## C$_{24}$H$_{16}$N$_2$ (space group No. 14)
r²SCAN+D3(BJ) results
remark: doubtful
CBM effective mass: 3.85 m₀